DFT results

According to DFT (r2SCAN), a Ga atom (bonded to 4 O; 3.11 Å from the defect) at an O vacancy holding two H (charge 0; as two H on metals; the missing O was bonded to 2 In and 2 Zn; nearest metals In at 2.0 Å, Zn at 2.2 Å, In at 2.3 Å, Zn at 2.5 Å and Zn at 3.5 Å) in a-InGaZnO4 (low density, 5.53 g/cc) (remark: such values missed their lab check; a learned potential made the glass) has a ⁷¹Ga quadrupolar coupling constant C_Q of 20.1 MHz and a η (EFG) of 0.65.